MgGeN$_2$ (magnesium germanium nitride) [R$\bar{3}$m] by PBE+D3+SOC (remark: doubtful: it includes the strain energy of another functional's geometry) => enthalpy of formation -0.59 eV atom⁻¹
Na$_2$O (disodium oxide) [Pn$\bar{3}$m] by LDA => CBM effective mass 0.22 m0
ordered W$_{0.5}$Mo$_{0.5}$S$_2$, two-dimensional structure, isotropic in-plane strain of -0.75% by GGA-PBE => ionization potential 5.78 eV
Al2 C4 Ta5 Ti1 [P3m1] by r²SCAN => D(E) averaged from about 0.4 eV below to about 0.4 eV above E$_F$ 0.254 states/eV per atom